DFT results

Calculations on Cu2 Ga1 Mg3 Y3 (P-62m, No. 189) with GGA-PBEsol yield a polycrystalline shear modulus in the Voigt-Reuss-Hill approximation of 27.00 GPa, an E_VRH of 70.96 GPa, a C11 of 89.54 GPa, a C12 of 43.04 GPa, a C13 of 56.91 GPa and a C33 of 79.78 GPa. Calculations on a (10-10) slab of Fe3 Ru1 Y2 (P6₃/mmc, No. 194) (4.4 Å film) with GGA-PBEsol yield a calculated band gap of 0.0 eV.